reaction of the SiGe model cluster Si(GeH₃)₃-GeH₃ with OH⁻ and N(CH₃)₄⁺ in water that breaks the Si–Ge bond, 3 further explicit waters, etchant at 1 mol/L, its parts already together, associative path | r²SCAN-D4/SMD//B3LYP-D4 (remark: this method missed its lab check; the change with temperature is unreliable; ωB97M-V's barriers for Ge and SiGe are far above those from measured etch rates) | log10 of the Eyring rate per bond in s⁻¹ (80 °C, 1 mol/L of preassociated etchant) 2.6
breaking of the In-P bond in a cluster model of InP, InCl₂(H₂O)-PH₂, on reaction with HF in the aqueous phase, 3 further explicit waters, etchant at 1 mol/L, a path on which the metal first binds the new group | ωB97M-V/SMD//B3LYP-D4 (remark: this method missed its lab check; the metal has fewer neighbors than in many solids, so may react far more easily than its film; the metal may hold too few waters; ωB97M-V's barriers on metals are below measured ones) | log10 of the Eyring rate per bond in s⁻¹ (25 °C, 1 mol/L of etchant) 2.1
oxidation of the Si-H bond of SiH₂(NH₂)-H (H-rich nitride or polysilazane cluster model) by H₂O₂(aq), 3 further explicit waters, etchant at 1 mol/L, multistep oxidation | PBE0-D3(BJ)/SMD//B3LYP-D4 (remark: this method missed its lab check; the change with temperature is unreliable; probably overstates the barrier, as another protonated group would leave first) | log10 of the Eyring rate per bond in s⁻¹ (80 °C, 1 mol/L of etchant) 1.3
oxidation of the Si-Si bond in the SiF₃-Si(SiH₃)(GeH₃)₂ cluster (a model for SiGe) by the HO₂⁻ anion in aqueous medium, 3 further explicit waters, etchant at 1 mol/L, multistep oxidation | ωB97M-V/C-PCM//B3LYP-D4 (remark: this method missed its lab check; the change with temperature is unreliable) | log10 of the Eyring rate per bond in s⁻¹ (80 °C, 1 mol/L of etchant) 7.3
aqueous-phase hydrolysis of the Ge-Si linkage by H₃O⁺ in the GeH₂(OH)-SiH₃ cluster representing SiGe, 3 further explicit waters, etchant at 1 mol/L, direct path with no adduct | ωB97M-V/C-PCM//B3LYP-D4 (remark: this method missed its lab check; the change with temperature is unreliable; probably too high, as the hydronium must stay beside the bond; ωB97M-V's barriers for Ge and SiGe are far above those from measured etch rates) | log10 of the Eyring rate per bond in s⁻¹ (80 °C, 1 mol/L of etchant) -20.3 | log10 of the Eyring rate per bond in s⁻¹ (160 °C, 1 mol/L of etchant) -16.0
wet-etch step in which H₃PO₄ and H₃O⁺ in water jointly break the Si-O bond of the SiO₂ cluster model SiF₃-OSi(OH)₃, 3 further explicit waters, etchant at 1 mol/L, its parts already together, associative path | PBE0-D3(BJ)/SMD//B3LYP-D4 (remark: this method missed its lab check; the change with temperature is unreliable) | log10 of the Eyring rate per bond in s⁻¹ (80 °C, 1 mol/L of preassociated etchant) 1.8 | log10 of the Eyring rate per bond in s⁻¹ (160 °C, 1 mol/L of preassociated etchant) 1.6
rupture of the Sn–O linkage of SnF₃–OSi(OH)₃ (a molecular model of tin silicate) on reaction with HF in water, 3 further explicit waters, etchant at 1 mol/L, a path on which the metal first binds the new group | LC-ωPBE-D3(BJ)/SMD//B3LYP-D4 (remark: this method missed its lab check; the change with temperature is unreliable; the metal has fewer neighbors than in many solids, so may react far more easily than its film; the metal may hold too few waters; ωB97M-V's barriers on metals are below measured ones; forms with a further bridge, which can be much lower, were left out) | log10 of the Eyring rate per bond in s⁻¹ (80 °C, 1 mol/L of etchant) 4.0
H₃PO₄-mediated Si–O bond hydrolysis in SiH₂(GeH₃)–OH (SiGe cluster model) in water, 3 further explicit waters, etchant at 1 mol/L, associative path | r²SCAN-D4/SMD//B3LYP-D4 (remark: this method missed its lab check; the change with temperature is unreliable) | log10 of the Eyring rate per bond in s⁻¹ (80 °C, 1 mol/L of etchant) 2.5 | log10 of the Eyring rate per bond in s⁻¹ (160 °C, 1 mol/L of etchant) 2.8
breaking of the Zn-S bond in a cluster model of ZnS, Zn(OH)(H₂O)₂-SH, on reaction with HCl in the aqueous phase, 3 further explicit waters, etchant at 1 mol/L, its parts already together, a path on which the metal first binds the new group | LC-ωPBE-D3(BJ)/SMD//B3LYP-D4 (remark: this method missed its lab check; the change with temperature is unreliable; the metal has fewer neighbors than in many solids, so may react far more easily than its film; the metal may hold too few waters; ωB97M-V's barriers on metals are below measured ones) | log10 of the Eyring rate per bond in s⁻¹ (80 °C, 1 mol/L of preassociated etchant) 2.7
aqueous-phase In–P bond scission in the InP cluster model In(OH)₂(H₂O)-PH₂ by CH3COOH, 3 further explicit waters, etchant at 1 mol/L, a path on which the metal first binds the new group | ωB97M-V/SMD//B3LYP-D4 (remark: this method missed its lab check; the change with temperature is unreliable; the metal has fewer neighbors than in many solids, so may react far more easily than its film; the metal may hold too few waters; ωB97M-V's barriers on metals are below measured ones) | log10 of the Eyring rate per bond in s⁻¹ (80 °C, 1 mol/L of etchant) -1.7
the aqueous cleavage of the Si-Ge bond of Si(OH)2-Ge on an edge of a ten-atom cage cut from silicon and capped with H, as on a (100) face, with Si elsewhere (a cluster model of SiGe) by water, 3 further explicit waters, in pure water, associative path | LC-ωPBE-D3(BJ)/SMD//B3LYP-D4 (remark: this method missed its lab check; the change with temperature is unreliable; ωB97M-V's barriers for Ge and SiGe are far above those from measured etch rates) | log10 of the Eyring rate per bond in s⁻¹ (80 °C, in pure water) 1.5 | log10 of the Eyring rate per bond in s⁻¹ (160 °C, in pure water) 2.0
wet-etch reaction in which aqueous F⁻ breaks the Si-Si bond of silicon modeled as a Si(SiH₃)(OH)₂-SiH₃ cluster, 6 further explicit waters, etchant at 1 mol/L, associative path | ωB97M-V/C-PCM//B3LYP-D4 (remark: this method missed its lab check; the change with temperature is unreliable) | log10 of the Eyring rate per bond in s⁻¹ (80 °C, 1 mol/L of etchant) 6.6